Calculated properties

Q: What does HISS give for P_C at a C dangling-bond site backed by three Si atoms near the SiO2/4H-SiC{0001} interface (interface 2 (SiO2 on the carbon face, (000-1), of 4H-SiC), 0.9 Å into the 4H-SiC) (remark: one site in one model; not checked against measurements)?
A: The passivation reaction energy (negative if exothermic) exchanging atoms with black P and graphite (Fermi level at mid-gap of 4H-SiC) is -1.09 eV.